First-principles data

Within RPBE, Sn substituting for Cu at the Σ5 (310)[001] symmetric tilt grain boundary in θ-CuAl2 (number of solute atoms per unit GB area = 1.1 nm⁻²) (remark: not checked against measurements; may include another fault beside the boundary) is found to have a segregation energy from the same sort of site in bulk CuAl2 (negative if bound) at the most stable site of -0.25 eV.